Relaxed structures from a DFT study of Au on Al's site at the Al core of the 30° Shockley partial in AlSb (F-43m)

They can include metastable forms and reference structures, such as a clean host or a free molecule. Learned potentials proposed many of the starting structures, and made any amorphous part.

The defect in the dipole's cell (Al287AuSb288, charge +2), relaxed in r2SCAN:
576
Lattice="23.3494 -21.4254 1.0394 22.1577 21.4254 -0.9375 0 0 17.4789" pbc="T T T"
Sb 13.608 10.252 -0.397
Al 16.148 11.135 -0.268
Al 31.293 11.133 -0.332
Sb 16.176 13.823 -0.251
Sb 18.726 6.69 -0.208
Sb 26.307 6.67 -0.169
Al 21.256 7.568 -0.172
Al 28.822 7.554 -0.227
Sb 21.225 10.244 -0.196
Sb 28.787 10.225 -0.241
Al 23.751 11.125 -0.189
Sb 23.751 13.802 -0.16
Al 18.717 14.703 -0.175
Al 26.27 14.688 -0.189
Sb 23.869 3.108 -0.076
Al 18.798 4.016 -0.13
Al 26.383 3.998 -0.099
Sb 18.787 17.383 -0.091
Sb 26.296 17.364 -0.111
Al 21.329 18.285 -0.06
Sb 14.116 -0.489 0.138
Sb 21.489 -0.449 0.072
Sb 29.201 -0.445 0.099
Al 24.001 0.436 0.061
Al 16.571 0.458 0.055
Al 21.647 -3.121 0.194
Al 14.14 -3.171 0.299
Al 29.286 -3.121 0.281
Sb 31.907 -7.56 0.432
Sb 34.452 -3.896 0.442
Al 11.683 -6.871 0.495
Al 34.433 -6.613 0.538
Sb 11.71 -4.241 0.503
Sb 9.134 -7.637 0.636
Al 6.642 -3.154 0.762
Al 37.014 -3.057 0.841
Sb 6.695 -0.46 0.924
Al 4.248 0.487 1.032
Sb 44.905 -0.459 1.147
Sb 37.25 -0.378 1.208
Al 42.409 0.458 1.207
Sb 4.612 3.143 1.308
Al 7.181 4.01 1.389
Sb 7.239 6.69 1.495
Al 37.657 4.122 1.584
Sb 37.649 6.782 1.648
Al 9.79 7.545 1.705
Sb 12.44 3.073 1.827
Al 32.585 7.611 1.803
Sb 32.568 10.273 1.83
Al 12.34 11.167 1.765
Sb 35.185 3.277 1.873
Sb 14.909 6.684 1.872
Sb 17.424 10.255 1.931
Sb 10.434 -0.673 1.992
Al 14.967 4.005 1.958
Al 30.148 4.005 2.025
Sb 22.522 6.675 2.023
Sb 30.091 6.679 1.951
Al 17.443 7.573 1.963
Al 25.043 7.558 2.015
Sb 25.009 10.231 1.993
Al 19.959 11.134 1.986
Al 27.527 11.114 1.951
Sb 19.973 13.814 2.014
Sb 27.517 13.785 1.978
Al 22.503 14.7 2.035
Sb 20.073 3.118 2.078
Sb 27.647 3.106 2.092
Al 22.595 4.002 2.095
Sb 22.558 17.377 2.121
Al 25.083 18.282 2.101
Sb 25.3 -0.459 2.24
Al 27.809 0.436 2.215
Al 22.94 -17.383 2.339
Sb 17.729 -0.449 2.3
Al 12.818 0.445 2.255
Al 20.236 0.448 2.257
Sb 20.421 -18.288 2.37
Sb 23.003 -14.708 2.433
Al 25.531 -13.82 2.447
Sb 22.928 -4.011 2.386
Al 17.877 -3.123 2.409
Al 25.451 -3.13 2.397
Sb 32.79 -0.463 2.427
Al 18.007 -13.787 2.494
Sb 17.988 -11.119 2.529
Sb 25.551 -11.142 2.484
Al 28.083 -10.261 2.536
Al 20.508 -10.24 2.482
Sb 20.473 -7.567 2.468
Sb 28.072 -7.58 2.512
Al 15.421 -6.709 2.549
Al 22.995 -6.685 2.455
Sb 15.375 -4.033 2.499
Sb 30.569 -4.01 2.508
Al 30.606 -6.697 2.598
Al 10.397 -3.287 2.614
Al 33.117 -3.132 2.614
Au 35.163 0.657 2.639
Sb 33.164 -11.182 2.696
Al 12.936 -10.293 2.669
Sb 12.921 -7.629 2.705
Sb 35.707 -7.556 2.747
Al 7.872 -6.762 2.835
Sb 7.884 -4.097 2.896
Al 38.25 -6.687 2.953
Sb 38.309 -3.989 3.023
Al 8.16 0.455 2.994
Al 40.877 -3.133 3.133
Sb 3.079 -0.461 3.225
Al 0.588 0.462 3.284
Sb 41.117 -0.46 3.355
Al 38.622 0.458 3.376
Sb 8.503 3.081 3.558
Sb 38.849 3.128 3.726
Al 11.079 3.908 3.945
Sb 11.075 6.614 3.92
Al 36.372 7.612 3.854
Al 33.844 4.172 4.002
Sb 33.833 6.817 3.993
Al 13.608 7.552 4.034
Sb 13.608 10.25 3.975
Al 31.306 11.133 4.036
Al 28.826 7.569 4.14
Sb 28.793 10.239 4.127
Al 16.142 11.147 4.1
Sb 16.162 13.841 4.116
Sb 16.255 3.114 4.184
Sb 31.399 3.116 4.209
Al 18.789 4.004 4.245
Sb 18.72 6.681 4.163
Sb 26.314 6.672 4.199
Al 21.251 7.564 4.2
Sb 21.226 10.241 4.173
Al 23.752 11.127 4.181
Sb 23.763 13.805 4.209
Al 18.706 14.707 4.197
Al 26.285 14.695 4.18
Sb 23.869 3.109 4.291
Al 26.378 3.999 4.27
Sb 18.764 17.388 4.286
Sb 26.34 17.375 4.256
Al 21.304 18.284 4.313
Sb 21.532 -0.452 4.431
Al 24.036 0.439 4.418
Sb 24.172 -18.287 4.523
Al 26.709 -17.385 4.542
Sb 28.937 -0.483 4.473
Al 16.406 0.449 4.452
Al 31.395 0.43 4.492
Al 19.189 -17.38 4.575
Sb 26.784 -14.71 4.637
Al 21.749 -13.813 4.628
Sb 19.148 -4.018 4.591
Sb 26.718 -4.032 4.608
Al 21.659 -3.125 4.563
Sb 13.877 -0.471 4.564
Sb 19.232 -14.705 4.667
Al 29.323 -13.829 4.71
Sb 21.756 -11.138 4.666
Sb 29.356 -11.147 4.734
Al 16.723 -10.255 4.727
Al 24.281 -10.255 4.666
Sb 16.697 -7.585 4.718
Sb 24.255 -7.58 4.65
Al 19.21 -6.691 4.656
Al 26.783 -6.705 4.684
Al 14.097 -3.142 4.674
Al 29.242 -3.143 4.66
Sb 14.214 -11.157 4.823
Sb 31.905 -7.572 4.807
Sb 34.471 -3.957 4.832
Al 31.895 -10.266 4.858
Al 11.624 -6.7 4.873
Al 34.441 -6.657 4.915
Sb 11.59 -4.003 4.886
Sb 9.129 -7.624 5.005
Al 6.709 -3.16 5.128
Al 37.03 -3.095 5.203
Sb 6.975 -0.477 5.234
Al 34.88 0.721 5.214
Al 4.447 0.454 5.364
Sb 44.8 -0.457 5.534
Sb 37.276 -0.417 5.527
Al 42.299 0.462 5.597
Sb 4.643 3.126 5.669
Al 7.2 4 5.739
Al 37.596 4.073 5.913
Sb 7.25 6.682 5.853
Sb 37.624 6.734 6.015
Sb 35.088 3.22 6.121
Al 9.796 7.543 6.068
Al 12.342 11.161 6.14
Sb 12.402 3.046 6.221
Sb 14.898 6.666 6.247
Al 32.576 7.619 6.215
Sb 32.567 10.278 6.212
Al 14.946 3.981 6.338
Sb 30.081 6.691 6.324
Al 17.434 7.564 6.331
Sb 17.42 10.249 6.293
Al 27.526 11.109 6.324
Sb 20.08 3.118 6.447
Al 30.127 4.021 6.379
Sb 22.525 6.674 6.392
Al 25.046 7.556 6.384
Sb 25.008 10.229 6.363
Al 19.956 11.129 6.353
Sb 19.974 13.809 6.377
Sb 27.513 13.778 6.355
Al 22.504 14.699 6.398
Sb 27.631 3.107 6.467
Al 22.6 4.001 6.467
Sb 22.564 17.377 6.476
Al 25.09 18.286 6.454
Sb 17.759 -0.454 6.602
Sb 25.239 -0.467 6.648
Sb 32.871 -0.426 6.573
Al 20.259 0.448 6.592
Al 27.727 0.437 6.648
Al 22.921 -17.384 6.717
Sb 20.396 -18.292 6.755
Sb 22.993 -14.71 6.807
Al 25.52 -13.815 6.821
Sb 20.465 -7.576 6.846
Al 22.985 -6.692 6.831
Sb 15.378 -4.038 6.841
Sb 22.917 -4.019 6.765
Al 17.878 -3.126 6.764
Al 25.436 -3.136 6.776
Al 12.668 0.427 6.808
Al 17.978 -13.804 6.861
Sb 17.977 -11.135 6.904
Sb 25.547 -11.14 6.855
Al 28.08 -10.259 6.91
Al 20.495 -10.248 6.855
Sb 28.072 -7.58 6.882
Al 15.425 -6.712 6.905
Sb 30.568 -4.008 6.874
Al 33.098 -3.086 6.931
Al 12.935 -10.294 7.009
Sb 12.923 -7.633 7.002
Al 30.606 -6.691 6.968
Sb 33.165 -11.186 7.065
Sb 35.709 -7.567 7.131
Al 7.867 -6.773 7.215
Al 10.373 -3.284 7.189
Al 38.245 -6.678 7.335
Sb 7.863 -4.112 7.303
Sb 38.287 -3.983 7.422
Al 40.849 -3.121 7.512
Sb 3.117 -0.454 7.512
Al 8.005 0.483 7.549
Al 0.617 0.462 7.588
Sb 40.965 -0.435 7.746
Sb 10.372 -0.667 7.806
Al 38.438 0.507 7.859
Sb 8.466 3.11 7.949
Sb 38.764 3.162 8.107
Al 36.362 7.614 8.22
Al 11.057 3.924 8.327
Sb 11.066 6.623 8.293
Sb 13.61 10.247 8.347
Al 33.847 4.044 8.362
Sb 33.856 6.715 8.357
Al 13.604 7.552 8.405
Al 31.293 11.13 8.411
Sb 18.727 6.691 8.531
Al 28.818 7.557 8.522
Sb 21.225 10.243 8.543
Sb 28.787 10.227 8.501
Al 16.147 11.141 8.466
Sb 16.173 13.829 8.479
Sb 16.277 3.116 8.553
Sb 31.373 3.137 8.567
Al 18.8 4.016 8.612
Sb 26.306 6.67 8.575
Al 21.257 7.567 8.57
Al 23.751 11.124 8.552
Sb 23.75 13.8 8.579
Al 18.713 14.708 8.559
Al 26.27 14.686 8.551
Sb 18.781 17.388 8.637
Sb 26.296 17.362 8.627
Al 31.562 0.482 8.722
Sb 23.867 3.107 8.669
Al 26.379 3.999 8.651
Al 21.321 18.289 8.672
Sb 21.479 -0.451 8.82
Sb 29.071 -0.459 8.797
Al 23.987 0.436 8.818
Al 16.575 0.458 8.798
Sb 24.181 -18.29 8.881
Al 19.137 -17.387 8.946
Al 26.719 -17.388 8.896
Al 21.642 -3.123 8.937
Sb 14.12 -0.489 8.88
Sb 19.21 -14.712 9.035
Sb 26.788 -14.713 8.997
Al 21.732 -13.818 8.998
Sb 21.753 -11.143 9.035
Al 24.277 -10.255 9.037
Sb 24.26 -7.579 9.02
Al 19.194 -6.687 9.028
Sb 19.13 -4.013 8.964
Sb 26.73 -4.021 8.976
Al 14.141 -3.171 9.04
Al 29.256 -3.128 9.025
Al 29.329 -13.839 9.073
Sb 29.359 -11.154 9.102
Al 16.708 -10.254 9.097
Sb 16.679 -7.582 9.092
Al 26.787 -6.697 9.052
Sb 14.192 -11.143 9.192
Al 31.896 -10.266 9.226
Sb 31.905 -7.57 9.175
Al 11.684 -6.872 9.237
Sb 11.712 -4.242 9.243
Sb 34.453 -3.921 9.181
Al 34.434 -6.627 9.277
Sb 9.136 -7.639 9.376
Al 6.643 -3.156 9.502
Al 37.014 -3.062 9.617
Sb 6.697 -0.462 9.66
Al 4.25 0.486 9.764
Sb 44.862 -0.452 9.862
Al 42.353 0.457 9.906
Sb 37.163 -0.397 10.048
Sb 4.614 3.14 10.046
Al 7.182 4.01 10.128
Sb 7.24 6.689 10.234
Al 37.57 4.088 10.337
Sb 37.622 6.746 10.388
Al 9.79 7.544 10.445
Al 12.34 11.169 10.506
Sb 12.441 3.072 10.567
Sb 35.071 3.248 10.555
Sb 14.909 6.684 10.614
Al 32.588 7.61 10.551
Sb 32.572 10.27 10.571
Sb 10.434 -0.674 10.732
Al 14.967 4.005 10.699
Sb 30.094 6.678 10.696
Al 17.443 7.575 10.7
Sb 25.01 10.231 10.735
Sb 17.423 10.257 10.666
Al 19.957 11.136 10.723
Al 27.529 11.112 10.696
Sb 19.97 13.816 10.749
Sb 27.518 13.783 10.72
Sb 20.078 3.119 10.822
Sb 27.652 3.105 10.839
Al 22.601 4.002 10.844
Al 30.153 4.006 10.784
Sb 22.525 6.676 10.766
Al 25.046 7.557 10.761
Al 22.5 14.702 10.771
Al 25.08 18.283 10.836
Sb 32.728 -0.46 10.932
Sb 22.554 17.38 10.853
Sb 25.3 -0.459 10.994
Sb 17.734 -0.447 11.045
Al 12.818 0.446 10.995
Al 27.808 0.435 10.979
Al 20.241 0.451 11.009
Sb 20.393 -18.294 11.103
Al 22.918 -17.387 11.073
Sb 22.926 -4.013 11.128
Al 25.446 -3.13 11.142
Sb 22.992 -14.713 11.17
Al 17.975 -13.8 11.235
Al 25.522 -13.823 11.186
Sb 25.545 -11.147 11.223
Al 20.496 -10.245 11.222
Sb 20.47 -7.572 11.208
Al 22.989 -6.687 11.196
Sb 15.377 -4.031 11.24
Sb 30.557 -4.02 11.243
Al 17.877 -3.121 11.151
Sb 17.979 -11.131 11.268
Al 28.078 -10.264 11.275
Sb 28.067 -7.586 11.25
Al 15.42 -6.706 11.289
Al 30.599 -6.697 11.335
Al 33.08 -3.089 11.3
Sb 33.164 -11.184 11.436
Al 12.937 -10.292 11.41
Sb 12.922 -7.63 11.446
Al 10.398 -3.288 11.354
Al 35.051 0.71 11.368
Sb 35.71 -7.557 11.489
Al 7.873 -6.766 11.577
Sb 7.884 -4.1 11.636
Al 38.258 -6.699 11.698
Al 8.159 0.455 11.733
Sb 38.322 -4.017 11.771
Al 40.883 -3.139 11.873
Sb 3.073 -0.46 11.95
Al 0.58 0.463 11.995
Sb 41.151 -0.468 12.091
Al 38.657 0.411 12.171
Sb 8.503 3.08 12.297
Sb 38.811 3.106 12.46
Al 36.371 7.613 12.594
Al 11.079 3.909 12.684
Sb 11.074 6.614 12.659
Sb 33.837 6.811 12.743
Sb 13.607 10.252 12.717
Al 33.876 4.174 12.758
Al 13.606 7.554 12.774
Al 16.145 11.139 12.842
Al 31.313 11.125 12.78
Sb 16.255 3.115 12.925
Sb 31.437 3.104 12.949
Sb 18.72 6.684 12.902
Sb 26.323 6.67 12.944
Al 21.25 7.567 12.939
Al 28.837 7.563 12.888
Sb 21.225 10.244 12.911
Sb 28.798 10.234 12.871
Al 23.751 11.13 12.92
Sb 16.168 13.827 12.859
Sb 23.76 13.808 12.946
Al 18.709 14.702 12.938
Al 26.284 14.697 12.919
Sb 23.884 3.11 13.039
Al 18.788 4.007 12.984
Al 26.397 3.996 13.022
Sb 18.77 17.381 13.024
Sb 26.336 17.378 12.993
Al 21.308 18.283 13.051
Sb 24.168 -18.287 13.25
Sb 29.036 -0.462 13.205
Sb 21.551 -0.447 13.181
Al 24.061 0.441 13.18
Al 31.534 0.414 13.156
Al 16.404 0.45 13.193
Al 19.152 -17.388 13.307
Al 26.706 -17.384 13.274
Sb 19.152 -4.014 13.331
Sb 26.73 -4.022 13.347
Al 21.663 -3.12 13.306
Sb 13.876 -0.471 13.305
Sb 19.221 -14.712 13.4
Sb 26.784 -14.709 13.373
Al 21.739 -13.816 13.364
Al 29.323 -13.825 13.447
Sb 21.754 -11.14 13.403
Al 24.279 -10.252 13.404
Sb 24.259 -7.577 13.389
Al 19.211 -6.687 13.395
Al 26.787 -6.697 13.421
Al 14.097 -3.141 13.413
Al 29.255 -3.127 13.396
Sb 29.359 -11.142 13.472
Al 16.724 -10.251 13.465
Sb 16.7 -7.582 13.457
Sb 31.914 -7.56 13.541
Sb 34.481 -3.906 13.539
Sb 14.219 -11.158 13.563
Al 31.899 -10.256 13.595
Al 11.625 -6.701 13.612
Al 34.445 -6.614 13.638
Sb 11.589 -4.003 13.626
Sb 9.131 -7.63 13.748
Al 6.706 -3.16 13.865
Al 37.071 -3.1 13.959
Sb 6.968 -0.476 13.971
Al 35.134 0.708 13.99
Al 4.438 0.456 14.096
Sb 44.84 -0.461 14.265
Al 42.353 0.462 14.319
Sb 37.468 -0.472 14.391
Sb 4.639 3.127 14.403
Al 7.197 4.002 14.476
Sb 7.249 6.684 14.59
Al 37.624 4.086 14.667
Sb 37.643 6.746 14.754
Al 9.795 7.546 14.807
Sb 35.142 3.227 14.882
Al 12.338 11.175 14.876
Sb 12.4 3.047 14.96
Sb 14.896 6.667 14.986
Al 32.593 7.606 14.963
Sb 17.421 10.246 15.036
Sb 32.573 10.269 14.961
Al 14.944 3.982 15.077
Al 30.173 3.999 15.123
Sb 22.525 6.677 15.13
Sb 30.099 6.675 15.07
Al 17.434 7.563 15.072
Al 25.046 7.558 15.121
Sb 25.008 10.231 15.101
Al 19.957 11.129 15.093
Al 27.527 11.11 15.062
Sb 19.976 13.808 15.118
Sb 27.512 13.78 15.093
Al 22.505 14.7 15.139
Sb 20.08 3.12 15.185
Sb 27.668 3.104 15.216
Al 22.601 4.004 15.205
Sb 22.564 17.378 15.217
Al 25.09 18.287 15.194
Sb 17.759 -0.453 15.341
Sb 33.006 -0.383 15.298
Al 20.259 0.45 15.33
Al 22.924 -17.38 15.445
Sb 25.316 -0.454 15.397
Al 27.832 0.436 15.398
Sb 20.402 -18.287 15.473
Sb 22.997 -14.706 15.54
Sb 22.932 -4.009 15.504
Al 17.879 -3.126 15.503
Al 25.454 -3.127 15.516
Al 12.664 0.428 15.546
Al 17.992 -13.794 15.6
Al 25.524 -13.81 15.556
Sb 17.986 -11.125 15.642
Sb 25.552 -11.134 15.591
Al 28.085 -10.251 15.646
Al 20.503 -10.24 15.594
Sb 20.473 -7.567 15.584
Sb 28.083 -7.57 15.619
Al 15.426 -6.712 15.642
Al 22.994 -6.683 15.569
Sb 15.379 -4.038 15.58
Sb 30.593 -3.991 15.604
Al 12.937 -10.294 15.745
Sb 12.924 -7.633 15.741
Al 30.617 -6.675 15.699
Al 33.121 -3.043 15.652
Sb 33.165 -11.18 15.803
Sb 35.703 -7.547 15.862
Al 10.371 -3.283 15.927
Al 7.866 -6.772 15.953
Sb 7.861 -4.111 16.042
Al 38.251 -6.701 16.081
Sb 38.31 -4.013 16.166
Al 40.87 -3.131 16.256
Sb 3.124 -0.453 16.255
Al 0.628 0.465 16.333
Al 7.999 0.483 16.288
Sb 10.367 -0.666 16.544
Sb 41.125 -0.456 16.504
Al 38.638 0.484 16.603
Sb 8.463 3.111 16.687
Sb 38.829 3.164 16.841
Sb 11.064 6.625 17.031
Al 36.375 7.617 16.955
Al 11.055 3.925 17.066
Al 33.924 4.008 17.128
Sb 33.879 6.698 17.116
Al 13.602 7.555 17.143
Sb 16.275 3.116 17.29
Sb 31.433 3.129 17.328
Al 31.747 0.482 17.514
Sb 24.182 -18.285 17.615
Al 26.72 -17.386 17.633
Al 19.181 -17.376 17.681
Sb 26.79 -14.71 17.734
Al 21.752 -13.809 17.736
Sb 19.132 -4.011 17.702
Sb 26.753 -4.006 17.715
Sb 19.234 -14.7 17.772
Al 29.331 -13.835 17.811
Sb 21.765 -11.133 17.773
Sb 29.361 -11.149 17.839
Al 16.715 -10.253 17.834
Al 24.289 -10.245 17.775
Sb 16.682 -7.579 17.83
Sb 24.272 -7.568 17.758
Al 19.198 -6.686 17.765
Al 26.801 -6.685 17.789
Sb 14.197 -11.137 17.931
Al 31.898 -10.259 17.964
